Computed values

According to r2SCAN+rVV10//rev-vdW-DF2, WCl$_{6}$ on Si-terminated tetragonal WSi$_{2}$(112) with 7.2 preadsorbed H atoms per nm² (1.24 nm² surface supercell) (remark: the same calculation in rev-vdW-DF2 missed its lab check on clean surfaces; the layer rearranges into a higher form than its reference, and a lower one may exist; a ligand has nearly left the adsorbed molecule; an adsorbed state may be short-lived) has an adsorption energy penalty vs. the clean surface (positive = weaker binding) of 0.36 eV. At the rev-vdW-DF2 level, intralayer interstitial Pt in free-standing monolayer MoTe$_{2}$ (2H phase) (remark: not checked against measurements) shows a formation enthalpy of the neutral defect with respect to fcc Pt of 1.95 eV. At the HSE06-D3(BJ)//r2SCAN+rVV10 level, the etch step (*Si)SiCl3 → *SiCl + SiCl2(g) (SiCl2 leaving; once the site has reacted with 2 HCl) on Si(110):H (1 H per top Si) (1.25 nm² supercell) (remark: r2SCAN+rVV10 missed its lab check on barriers; a higher saddle may lie on the way; a lower path may exist; may include the relief of strain in an etched pit; other bonds change too) shows a backward barrier from the surface-bound products of 1.41 eV. At the rev-vdW-DF2 level, the reaction Mo(N(CH3)2)4* + H* → Mo(N(CH3)2)3* + HN(CH3)2* on Si-terminated tetragonal MoSi2(112) (remark: this method puts whole depositions too far uphill) shows a reaction energy with each species adsorbed separately of -2.04 eV. At the RPBE on r2SCAN geometries level, vacancy-assisted Sc migration in Ti$_{2}$AlC (space group P6$_{3}$/mmc) (replacing aluminum, with an aluminum-site vacancy as its partner) (remark: not checked against measurements; a structure wasn't relaxed in its final electronic state) shows a vacancy–solute binding energy, positive for attraction of 0.01 eV. At the DFT (r2SCAN) level, B-site Mg complexed with N-site C in BN (space group F-43m) (charge state 0) (remark: such values missed their lab check, which had only other elements) shows a B 1s binding-energy shift from the defect-free crystal in the initial-state approximation (average of 3 atoms 1.9 Å from the defect center) of -0.22 eV, a B 1s binding-energy shift from the defect-free crystal in the initial-state approximation (average of 5 atoms 2.8 Å from the defect center) of -0.20 eV, an initial-state B 1s core-level binding-energy shift relative to the perfect crystal (single atom 3.5 Å from the defect center, lower value of the 2 inequivalent sites at that distance) of -0.23 eV and an initial-state chemical shift of the boron 1s binding energy, referenced to the perfect lattice, for the atom with the higher value of 2 distinct kinds lying 3.5 Å from the centre of the defect of 0.23 eV. According to PBEsol on r2SCAN geometries, In on W's site in amorphous W4N (mean over sites) (remark: not checked against measurements; a learned potential made the glass; only 2 sites gave a value; sites were chosen for an easy hop of the host's atom) has a defect-pair binding energy with a neighbouring V_W (positive: attractive, negative: repulsive) of 0.86 eV. At the hybrid DFT (HSE06) level, O-site Si in bixbyite Sc$_{2}$O$_{3}$ (remark: an unsure finite-size correction; the host's gap may be too narrow) shows an ε(+6/+4) − E$_{v}$ of 2.65 eV and an E$_{c}$ − ε(+6/+4) of 3.06 eV. According to rev-vdW-DF2, adsorbed CH$_{2}$N on θ-CuAl$_{2}$(101) with mixed Al/Cu termination (remark: this method missed its lab check) has a formation energy taking CH$_{4}$(g), NH$_{3}$(g) and H$_{2}$(g) as reference states of 1.05 eV. According to ωB97M-V/SMD//B3LYP-D4, the aqueous cleavage of the Si-O bond of Si(OH)$_{3}$-OC(O)CH$_{3}$ (a cluster model of deposited SiO$_{2}$) by H$_{3}$PO$_{4}$ (3 additional explicit water molecules, 1 M etchant, associative mechanism) (remark: this method missed its lab check) has an electronic energy of the entrance-channel complex relative to the separated-reactant asymptote of -59.8 kJ mol⁻¹, an electronic energy change from the separated reactants to the first transition state (forming the Si-O bond) of -38.6 kJ mol⁻¹, an electronic energy change on forming the intermediate adduct from the isolated reactants of -47.8 kJ mol⁻¹, a ΔE$_{el}$(TS2, Si–O cleavage + 2 H transfers) vs. separated reactants of -36.4 kJ mol⁻¹ and an electronic energy of the product complex relative to the isolated reactants of -79.5 kJ mol⁻¹. At the DFT (r2SCAN) level, Nb-site B in B-Nb$_{2}$O$_{5}$ (space group C2/c) shows a shortest B–O bond length, q = +3 of 1.37 Å, an off-center displacement of B (charge state +3) of 1.48 Å, a shortest B–O bond length, q = +2 of 1.38 Å, an off-center displacement of B (charge state +2) of 1.48 Å, a shortest B–O bond length, q = -2 of 1.35 Å and an off-center displacement of B (charge state -2) of 1.13 Å. At the DD-PBE0 on HSE06 geometries level, Ga on Hf's site next to Ti on Hf's site in HfZrO4 (space group Pc) (polar orthorhombic phase, Hf and Zr in alternate (001) planes, charge 0, spin 1/2, about C1 symmetry, nucleus: Hf with 7 O at 2.10 to 2.28 Å, 3.5 Å from the atom with the most spin) (remark: hardly checked against measurements for such a metal; a lower, rearranged state exists; the isotropic part lacks core polarization) shows a ¹⁷⁷Hf Fermi contact hyperfine interaction of -13.5 MHz and an axial part (A∥ − A$_{iso}$)/2 of the ¹⁷⁷Hf hyperfine tensor of 0.38 MHz. According to optB88-vdW on rev-vdW-DF2 geometries, an ordered monolayer of the amine C4H11N (R-NH2 → RNH2*, R = butyl) on bare CoSi2(111), ending in a Si-Co-Si trilayer (remark: not checked against measurements; a small difference, which magnifies errors; at one density or more, not every molecule is bonded to the surface) has a differential reaction energy per molecule from 3.28 to 4.10 molecules/nm² (negative = favorable) of -0.7 eV and a differential reaction energy per molecule from 4.10 to 5.47 molecules/nm² (negative = favorable) of -0.3 eV. At the r2SCAN+rVV10 level, the reaction Si-O + NH3 → Si-NH2 + H-O of one molecule with one Si-O bond in HfSiO$_{4}$ glass (mean of representative bonds, n = 3) (remark: barely checked against measurements; a learned potential made the glass; probably about 0.2 eV too low, to judge by coupled cluster on molecules; the search is unsure in glasses with a metal; at some sites the attacked bond doesn't fully break; the search may have missed a lower form; at some sites a higher saddle may lie on the way) shows a reaction barrier measured from the free molecule and the empty glass of 1.49 eV. According to r2SCAN+rVV10, the band of the Hf-O stretch of OH bonded to two Hf (the lower in wavenumber of 2 such; one mode per cell) at the reacting site before the step O-H* + O-HfCl3* → (O)2HfCl2* + HCl (earlier: HfCl4 binds at O-H and loses Cl as HCl) on HfO$_{2}$(-111) (monoclinic, hydroxylated, terminal OH 2.3/nm², bridging OH 2.3/nm²) (1.3 nm² supercell) has an average length of the stretching bonds of 2.146 Å and a Cartesian interatomic force constant along the bond of 6.4 eV/Å². At the r2SCAN ΔSCF on r2SCAN+rVV10 geometries level, a C atom (bonded to H and 2 C, and to Rh of the surface; one of 3 alike) of intact adsorbed Ru(EtCp)2 on bare Rh(111) surface (areal coverage of 1.01 per square nanometer) (remark: its lab check passed, but had no case like this; partly dissociated, with a bond stretched by over 18%) shows an E$_{B}$(C 1s) (E$_{F}$ = 0, calibrated to one experimental line) of 284.13 eV. At the HSE06 on r2SCAN+rVV10 geometries level, polar orthorhombic (Pca21) HfO2 with N on 1.56% of the anion sites and H on 1.56% of the anion sites (stress-free, Hf32O62NH cell, uniform polarization reversal with oxygen crossing the cation planes, through Pbcm) shows a calculated energy gap (at the transition state) of 5.35 eV. At the DD-r2SCAN level, a H interstitial defect complexed with O-site N in c-In$_{2}$O$_{3}$ (net magnetization 1 μB (q = +3), 0 μB (q = +2), metastable geometry for q = +2) (remark: it has rearranged away from the named sites; one charge is never the lowest (negative U); the pair isn't bound at some charges; the host also self-traps holes; such values missed their lab check) shows a vertical emission energy for radiative capture of a hole by the defect in charge state +2 of 0.50 eV and a vertical optical ionization energy, hole to the valence band, initial charge state +3 of 3.38 eV. At the hybrid DFT (HSE06) level, Al-site Ni in ordered In$_{0.25}$Al$_{0.75}$As (space group P-43m) (chemically ordered alloy) (remark: this method missed its lab check on levels) shows an E$_{ZPL}$ (hole capture, initial charge -2) of 1.76 eV, a Franck–Condon shift for hole capture at charge -2 of 0.17 eV, a mean phonon energy ħω for hole capture at q = -2 of 23 meV, a HR factor S, lower limit (h⁺ capture, charge state -2) of 7.4, a classical energy barrier for hole capture by multiphonon emission at charge -2 of 3.65 eV and a peak emission energy E$_{em}$ for hole capture at charge -2 (if radiative) of 1.59 eV. According to HISS, Al-site Cr in 2H-AlN (M$_{tot}$ = 4 μ_B at q = -1, M$_{tot}$ = 5 μ_B at q = -2) (remark: such values missed their lab check) has a classical (Franck-Condon) emission energy for radiative electron capture at charge -1 of 0.15 eV, an optical ionization energy (vertical) for electron detrapping from charge -2 of 1.71 eV, a vertical emission energy for radiative capture of a hole by the defect in charge state -2 of 4.91 eV and a vertical optical ionization energy, hole to the valence band, initial charge state -1 of 6.47 eV. According to HSE06 + one-dimensional multiphonon theory, O on N's site next to a vacancy of N in wurtzite GaN (space group P63mc) (net spin 1 μB at charge +1 and 0 μB at charge 0) (remark: such values missed their lab check badly, and real capture can be far faster) has an electron capture cross section by direct multiphonon emission at 300 K for the defect in charge state +1 of 2e-14 cm², an electron capture cross section by direct multiphonon emission at 150 K for the defect in charge state +1 of 4.7e-14 cm², an electron capture cross section by direct multiphonon emission at 450 K for the defect in charge state +1 of 1.1e-14 cm², a nonradiative electron capture coefficient at 300 K, direct multiphonon emission, for a center initially in charge state +1 of 5.1e-07 cm³/s and an activation energy of the electron capture cross-section near 300 K, charge state +1 of -0.03 eV. At the LAK on r2SCAN geometries level, an O atom (bonded to 1 In and 3 Zn; 2.82 Å from the defect) at interstitial H (charge -1; as H on metal; nearest metals Zn at 1.7 Å, In at 1.8 Å, Zn at 2.7 Å, Zn at 2.8 Å and Zn at 3.0 Å) in non-crystalline In–Ga–Zn oxide with [In]:[Ga]:[Zn] = 2:1:3 (remark: such values missed their lab check; a learned potential made the glass; usually not the lowest form at this charge; includes a lasting rearrangement of the glass) shows a NQCC C_Q for ¹⁷O of -3.02 MHz. According to ωB97M-V//ωB97X-D3(BJ), the gas-phase dissociation InH2(NMe2)⁺ → InH2 + NMe2⁺ (rearranged) (remark: not checked against measurements) has a dissociation energy D_0 of 1.09 eV. According to DFT-LDA, rock salt Zn0.67Mg0.33O with La on 4.17% of the cation sites and compensating vacancies on 2.08% of the cation sites (stress-free, one quasi-random Zn29Mg16La2O48 cell) (remark: not checked against measurements) has an a-axis length of 4.250 Å. According to r2SCAN+rVV10, hydroxylated monoclinic ZrO2(001), with 7.5 bridging OH per nm², after adsorbing 3.7 HF per nm² (1.07 nm² cell) (remark: from a provisional projection) has a mean ICOHP of the intact O–Zr back bonds before modification, for surface O bonded to 1 H of the added atoms of -6.25 eV and a bond-averaged ICOHP for intact back bonds from surface O with 1 added H to neighboring Zr, after modification of -4.02 eV. At the DFT (r2SCAN) level, germanium at the coincidence-lattice interface of molybdenum (110) with the tantalum-terminated (0001) face of WC-type TaN (substituting at the Mo site of greatest compression, areal density one solute per 1.05 nm², 15:14 cell matching, rotation angle 0.4°, TaN in-plane strains of 1.4% and -0.7%) (remark: not checked against measurements; an idealized interface, with no sites tried inside the TaN) shows an E$_{seg}$ relative to a substitutional site in bulk Mo (negative if bound) of 0.08 eV. According to PW6B95-D3(BJ)//ωB97X-D3(BJ), the pre-reaction complex of the gas-phase ligand exchange GaH$_{2}$(C$_{2}$H$_{5}$) + BH$_{3}$ → GaH$_{3}$ + BH$_{2}$CH$_{2}$CH$_{3}$ (calculated as a singlet) (remark: not checked against measurements) has an enthalpy relative to the separated reactants at 298 K of -154.3 kJ mol⁻¹. At the harmonic transition-state theory on rev-vdW-DF2 level, the reaction NH3* → NH2* + H* on Mo(321) precovered with 6.3 I per nm² (1.11 nm² cell) (remark: this method missed its lab check on clean surfaces' barriers; the barrier may be too high, as the path starts above the reactants' lowest state; the layer rearranges into a higher form than its reference, and a lower one may exist; any barrier to entering the layer is left out) shows a log10(reaction probability per collision from the gas) at 300 °C, site blocking by the layer ignored of -3.1. According to hybrid DFT (HSE06), Mg-site Be in ordered Mg$_{0.125}$Zn$_{0.875}$Se (space group F-43m) (chemically ordered alloy, elemental reservoirs (Δμ$_{i}$ = 0 for all species)) (remark: not checked against measurements) has a formation energy with the Fermi level at midgap of 0.88 eV, a stable charge state q at midgap E$_{F}$ of 0.00 e and a formation energy at the VBM for charge state 0 of 0.88 eV. At the RPBE level, N at the Ir(111)/β-Si$_{3}$N$_{4}$(0001) coincidence interface (1 solute per 1.60 nm², 25:3 surface unit cell match, twist angle 30°, Si$_{3}$N$_{4}$ strain 3.2% and 3.2%) (remark: the same calculation in r2SCAN missed its lab check; an idealized interface, with no sites tried inside the Si3N4; may include a gain of the host's own; the fracture surfaces are metastable) shows a change in ideal work of separation per segregant atom, Rice-Wang thermodynamic model, segregant on the Ir fracture surface (negative if embrittling) of -0.38 eV. According to DFT (r2SCAN), B bound to the Al vacancy in PtAl$_{2}$ (space group Fm-3m) (B with 3 Pt and 3 Al neighbors, incl. vacancy formation, μ_B from α-rhombohedral B, μ_Al from pure Al) (remark: not checked against measurements) has a heat of solution without zero-point correction of 2.82 eV. According to HSE06 ΔSCF, an N atom (bonded to 1 Si at 1.79 Å and 3 Ga at 1.98 to 2.03 Å; bonded to the added Si; 1.5 Å into the GaN from the interface at the Ga face (0001) of GaN) at a Ga dangling bond (backed by three N) with Si in place of the Ga (charge +1; spin moment 1 μB; 1.0 Å into the GaN from the interface at the Ga face (0001) of GaN) in a stack of Al$_{2}$SiO$_{5}$/GaN(0001) stack (remark: atoms' shifts narrowly missed their lab check; one small model of the interface; the mean of any spin-split line) has a N 1s binding energy shift with respect to the same atom without the defect of 1.15 eV.